Calculated properties

With RPBE, we obtain for a 3-atom W cluster on Ru(0001), with a full layer of H in fcc hollows (lowest form found, including any reaction with the surface) (remark: the same calculation in r2SCAN+rVV10 missed its lab check; it reacts with the surface, and a lower structure may well be missing) a binding energy per atom against isolated adatoms (positive if bound) of 1.53 eV, an energy per atom relative to the bulk metal of 1.33 eV and a binding energy per atom against free atoms (positive if bound) of 6.32 eV.